Calculated properties

| Formula | Space group | Case | Method | Remark | Result |
|---|---|---|---|---|---|
| monoclinic HfO2 | P21/c | C on O's site next to a vacancy of O, on the O site with 4 Hf neighbours at a mean 2.20 Å and the O site with 3 Hf neighbours at a mean 2.08 Å, net spin 1 μB at charge +3 and 0 μB at charge +2, in a metastable form at charge +3 | r2SCAN | it has rearranged away from the named sites; one charge is never the lowest (negative U); the host also self-traps holes; such energies were too low in their lab check | classical (Franck-Condon) emission energy for radiative hole capture at charge +2 0.30 eV; vertical photoionization energy for hole emission from charge state +3 2.23 eV |
| carbon (C) | #227 | nitrogen-vacancy (NV) center (N_C–V_C), total spin moment of 2 μB in the -1 charge state and 1 μB in the -2 charge state | HSE06 | such energies were too low in their lab check | vertical optical emission energy, conduction band to defect, charge -1 before capture 0.29 eV; vertical optical ionization energy, electron to the conduction band, initial charge state -2 0.52 eV; classical (Franck-Condon) emission energy for radiative hole capture at charge -2 4.78 eV; vertical photoionization energy for hole emission from charge state -1 5.00 eV |
| silicon (Si) | - | pair made of a substitutional boron atom and a substitutional sulfur atom (B_Si–S_Si), total spin moment of 0 μB in the +1 charge state and 1 μB in the 0 charge state | r2SCAN | such energies were too low in their lab check | vertical optical emission energy, conduction band to defect, charge +1 before capture 0.22 eV; vertical optical ionization energy, electron to the conduction band, initial charge state 0 0.29 eV; classical (Franck-Condon) emission energy for radiative hole capture at charge 0 0.49 eV; vertical photoionization energy for hole emission from charge state +1 0.55 eV |
| aluminum nitride (AlN) | - | pair made of a substitutional scandium impurity at the aluminum site and interstitial hydrogen (Sc_Al–H_i), total spin moment of 1 μB in the 0 charge state and 0 μB in the -1 charge state | HISS | one charge is never the lowest (negative U); such values missed their lab check | vertical optical emission energy, conduction band to defect, charge 0 before capture 2.70 eV; vertical optical ionization energy, electron to the conduction band, initial charge state -1 5.39 eV; classical (Franck-Condon) emission energy for radiative hole capture at charge -1 1.22 eV; vertical photoionization energy for hole emission from charge state 0 3.92 eV |
| rutile (titanium dioxide) | - | titanium vacancy (V_Ti), net spin moment: 1 μB for charge -1, 0 μB for charge -2, metastable defect configuration for charge -2 | HISS | one charge is never the lowest (negative U); depends on the cell's size; the host also self-traps holes; such values missed their lab check | classical (Franck-Condon) emission energy for radiative hole capture at charge -2 0.46 eV; vertical photoionization energy for hole emission from charge state -1 3.98 eV |